Al4ZnCo5 (P4/mmm) | r2SCAN | largest atomic moment 0.87 μB | magnetisation 0.00 T | size of the spin polarisation at Fermi level 0.00 % | lead of parallel spins over the best other order -7 meV per magnetic atom
VZnMgO4 (Imma) | r2SCAN | largest atomic moment 0.76 μB | magnetisation 0.00 T | lead of parallel spins over the best other order -18 meV per magnetic atom